Computed values

With SevenNet-0 (machine-learned potential), we obtain for AlCaAsO (P63mc, #186) a lowest optical phonon at the zone centre (negative if imaginary) of 61.63 cm⁻¹.
Calculations on PdKCsCl4 (Pmmm, #47) (-3% (001) biaxial strain) with BEEF-vdW yield an energy relative to the unstrained cell of 6.203 meV/atom and a mean in-plane stress, positive in tension of -0.870 GPa.
With PET-OMAD-S (machine-learned potential), we obtain for Al2CuRu3 (P3m1, #156) (remark: without LO-TO splitting) a highest zone-center phonon frequency of 357 cm-1.
With vdW-DF2, we obtain for Ga2MgSe3Te (P1, #1) (-0.75% axial strain in the [010] direction) a calculated band gap of 0.99 eV.
Calculations on CuLaAl2 (F-43m, #216) with DFT-PBEsol yield a formation energy of -0.20 eV/atom.
Calculations on ZnHgMg2Te4 (P-4m2, #115) with optB88-vdW yield a mean electron effective mass of 0.10 m_e.
Calculations on Mg2SnGeN4 (Pmn21) (-1% uniaxial strain along [100]) with DFT-PBEsol (remark: without LO-TO splitting) yield a highest zone-center phonon frequency of 715 cm-1.
With SCAN+rVV10, we obtain for Al3ZnHf2 (R-3m, #166) a formation energy of -0.49 eV/atom.
With MACE-MPA-0 (machine-learned potential), we obtain for In2V2N (R-3m, #166) (remark: without LO-TO splitting) a highest zone-center phonon frequency of 348 cm-1.
Calculations on InCu2Rh (P4/mmm, #123) (+2.4% [001] uniaxial strain, lateral dimensions fixed) with DFT-PBEsol yield a lowest optical phonon at the zone centre (negative if imaginary) of 115.7 cm⁻¹.
Calculations on Hf2SnO6 (P-31m) with SevenNet-l3i5 (machine-learned potential) yield a volume of 12.4 Å³/atom.
Calculations on AuNbTaHf (F-43m, #216) with DFT-PBEsol yield a formation energy of -0.10 eV/atom.